First-principles data

Na2VO(SO4)2 (P212121) by r²SCAN+U -> nearest-neighbour S–O distance 1.45 Å, nearest-neighbour V–O distance 1.60 Å, nearest-neighbour Na–O distance 2.32 Å
NbTiCAs (P-6m2) by r²SCAN -> nearest-neighbour Ti–C distance 2.18 Å, nearest-neighbour Nb–C distance 2.24 Å, nearest-neighbour Ti–As distance 2.60 Å, nearest-neighbour Nb–As distance 2.65 Å
PuMgF6 (Fm-3m) by r²SCAN -> nearest-neighbour Mg–F distance 1.98 Å, nearest-neighbour Pu–F distance 2.16 Å
Cu2K2Cl7 (P-1) by r²SCAN+rVV10 -> nearest-neighbour Cu–Cl distance 2.18 Å, nearest-neighbour K–Cl distance 3.11 Å
Ga3Pd2Sc3 (P-62m) by r²SCAN -> nearest-neighbour Sc–Pd distance 2.73 Å, nearest-neighbour Pd–Ga distance 2.77 Å
Mg3Ca2Sr2 (Cmmm) by r²SCAN -> nearest-neighbour Ca–Mg distance 3.44 Å, nearest-neighbour Sr–Mg distance 3.60 Å
NH4Br phase IV by r²SCAN+rVV10 -> nearest-neighbour N–H distance 1.03 Å, nearest-neighbour H–Br distance 2.42 Å
YNaSiO4 (Pnma) by r²SCAN -> nearest-neighbour Si–O distance 1.61 Å, nearest-neighbour Y–O distance 2.21 Å, nearest-neighbour Na–O distance 2.37 Å
PdSc6Te2 (P-62m) by r²SCAN -> nearest-neighbour Sc–Pd distance 2.70 Å, nearest-neighbour Sc–Te distance 3.00 Å
VWNiIr (Pmmm) by r²SCAN -> nearest-neighbour Ni–Ir distance 2.63 Å, nearest-neighbour V–W distance 2.63 Å
InTlFr2Cl6 (Fm-3m) by r²SCAN+rVV10 -> nearest-neighbour In–Cl distance 2.52 Å, nearest-neighbour Tl–Cl distance 2.99 Å, nearest-neighbour Fr–Cl distance 3.90 Å
IrNiAs (P4/nmm) by r²SCAN -> nearest-neighbour Ir–As distance 2.35 Å, nearest-neighbour Ni–As distance 2.36 Å
Mn2C (Pbcn) by r²SCAN -> nearest-neighbour Mn–C distance 1.98 Å
CuFeMn2N (P4/mmm) by r²SCAN -> nearest-neighbour Fe–N distance 1.87 Å, nearest-neighbour Mn–N distance 1.98 Å, nearest-neighbour Mn–Cu distance 2.72 Å
RaNiIO6 (P312) by r²SCAN -> nearest-neighbour I–O distance 1.89 Å, nearest-neighbour Ni–O distance 1.96 Å, nearest-neighbour Ra–O distance 2.75 Å
γ-Li3BN2 by r²SCAN -> nearest-neighbour B–N distance 1.34 Å, nearest-neighbour Li–N distance 1.97 Å
CrSiF6·4H2O (P21/c) by r²SCAN+U+rVV10 -> nearest-neighbour H–O distance 0.98 Å, nearest-neighbour Si–F distance 1.67 Å, nearest-neighbour H–F distance 1.69 Å, nearest-neighbour Cr–O distance 2.04 Å
Pu2MnK3Se6 (C2/m) by r²SCAN+rVV10 -> nearest-neighbour Mn–Se distance 2.78 Å, nearest-neighbour Pu–Se distance 2.87 Å, nearest-neighbour K–Se distance 3.25 Å
CuRbCs4O2Se (P4/mmm) by r²SCAN+rVV10 -> nearest-neighbour Cu–O distance 1.78 Å, nearest-neighbour Rb–O distance 2.74 Å, nearest-neighbour Cs–O distance 2.94 Å, nearest-neighbour Cs–Se distance 3.76 Å
Tl3U2PuSe6 (C2/m) by r²SCAN+rVV10 -> nearest-neighbour U–Se distance 2.93 Å, nearest-neighbour Pu–Se distance 2.94 Å, nearest-neighbour Tl–Se distance 3.30 Å
ZnCaAsF (P4/nmm) by r²SCAN -> nearest-neighbour Ca–F distance 2.35 Å, nearest-neighbour Zn–As distance 2.54 Å
C7H12N12O4S (P-1) by r²SCAN+rVV10 -> nearest-neighbour O–S distance 1.53 Å
Bi2PtNi (P-3m1) by r²SCAN -> nearest-neighbour Ni–Pt distance 2.66 Å, nearest-neighbour Ni–Bi distance 2.77 Å
UB4 (P4/mbm) by r²SCAN -> minimum B–B interatomic distance 1.61 Å, nearest-neighbour U–B distance 2.71 Å
KHgO3C3N3 (Pnma) by r²SCAN -> nearest-neighbour C–O distance 1.18 Å, nearest-neighbour C–N distance 1.20 Å, nearest-neighbour Hg–N distance 2.12 Å, nearest-neighbour K–O distance 2.78 Å
KCaVBr6 (C2/c) by r²SCAN+U+rVV10 -> nearest-neighbour V–Br distance 2.56 Å, nearest-neighbour Ca–Br distance 2.87 Å, nearest-neighbour K–Br distance 3.21 Å
K2LiFeH6 (P-3m1) by r²SCAN -> nearest-neighbour Fe–H distance 1.61 Å, nearest-neighbour Li–H distance 1.93 Å, nearest-neighbour K–H distance 2.82 Å
Ni2ZrY (Amm2) by r²SCAN -> minimum Ni–Ni interatomic distance 2.60 Å, nearest-neighbour Zr–Ni distance 2.66 Å, nearest-neighbour Y–Ni distance 2.73 Å
Zr2Zn (I4/mcm) by r²SCAN -> minimum Zn–Zn interatomic distance 2.43 Å, nearest-neighbour Zr–Zn distance 2.93 Å
Ru2Y3Ge3 (Cmcm) by r²SCAN -> nearest-neighbour Ru–Ge distance 2.43 Å, nearest-neighbour Y–Ge distance 2.94 Å
PbAl5Ra5 (P-6m2) by r²SCAN -> minimum Al–Al interatomic distance 2.66 Å, nearest-neighbour Ra–Al distance 3.65 Å, nearest-neighbour Ra–Pb distance 3.68 Å
Sr2Cu(HSeO3)2(SeO3)2 (P-1) by r²SCAN+U -> nearest-neighbour H–O distance 0.99 Å, nearest-neighbour Se–O distance 1.66 Å, nearest-neighbour Cu–O distance 1.94 Å, nearest-neighbour Sr–O distance 2.56 Å